Calculated properties

compound & functional & remark & E$_{seg}$ relative to the most stable bulk Ir site (negative = bound) [eV] \\
\hline
Sn diffusion along the Σ5 (210)[001] symmetric tilt grain boundary in fcc Ir & DFT-PBEsol & the same calculation in r2SCAN missed its lab check & -1.10 \\